With r2SCAN+rVV10, we obtain for C14H8N2 in No. 15 a number of 2p electrons per carbon atom in filled states of 2.8, a VBM-referenced center of mass of the occupied C 2p partial DOS of -4.71 eV, a number of 1s electrons per hydrogen atom in filled states of 0.7, a VBM-referenced center of mass of the occupied H 1s partial DOS of -5.65 eV, a number of 2p electrons per nitrogen atom in filled states of 3.5 and a VBM-referenced center of mass of the occupied N 2p partial DOS of -3.18 eV.
With r²SCAN, we obtain for EuGd2O4 in No. 227 a maximum spin moment within an atomic sphere of 6.86 μB, a mean spin-splitting energy over the uppermost 1 eV of the occupied bands of 0.001 eV, a splitting between spin-up and spin-down bands averaged over the bottom 1 eV of empty states of 0.026 eV and a min E(other magnetic orders) − min E(altermagnetic orders) of 0.4 meV per magnetic atom.